Simulation summary

[DFT (LDA)] Co3IrC (space group Pm-3m, #221) (remark: doubtful: the cell and its end members may not have kept one structure): Co4C–Ir4C mixing energy (Pm-3m endmembers as reference) = -53.13 meV atom⁻¹